First-principles data

crystal & space group & case & theory & remark & result \\
\hline
Ga$_{2}$Al$_{2}$P$_{3}$Sb & R3m, rhombohedral & - & PET-MAD-S 1.6 (machine-learned potential) & - & modulus of rigidity (Hill average) 39.56 GPa; VRH-averaged elastic modulus E 99.75 GPa; elastic stiffness c11 125.1 GPa; elastic stiffness c12 42.30 GPa; elastic stiffness c13 35.87 GPa; elastic stiffness c33 147.4 GPa \\
HfPd$_{2}$In & P4/mmm, tetragonal & - & r2SCAN & - & near-Fermi-level density of states (DOS, window half-width ≈ 0.2 eV) 0.463 states/eV per atom; average band velocity magnitude at E$_{F}$ 4.385 10⁵ m/s \\
Mg$_{2}$Cd$_{3}$ZnO$_{6}$ & P2/m, monoclinic & uniaxial [010] strain of -0.5% & r2SCAN & - & calculated E$_{gap}$ 0.79 eV \\
Sn$_{2}$GeSeTe$_{2}$ & P3m1, trigonal & - & r2SCAN & - & m$_{e}$* 0.30 m₀ \\
PbSrTi2O6 & P4/mmm & on the lattice of BaSrTi2O6 & r2SCAN & - & mean nearest-neighbour distance 2.137 Å; average Pb-site bond length (12 nearest neighbors) 2.814 Å \\
CsVAs$_{2}$Se$_{7}$ & C2, monoclinic & - & r2SCAN & - & formation energy from the elements -0.45 eV atom⁻¹ \\
strontium dioxide & C2/c, monoclinic & applied [010]–[001] shear of +1.5% & M06-SX & doubtful: the differences between the cells may be largely numerical noise or rounding & m$_{e}$* 0.89 m₀ \\
In$_{2}$H$_{2}$FBr$_{3}$ & P3m1, trigonal & - & HSE06+D3 & - & density 5.409 g/cm³; mean nearest-neighbour distance 2.404 Å; a-axis length 3.588 Å; cell length c 13.50 Å; average In-site bond length (3 nearest neighbors) 2.072 Å \\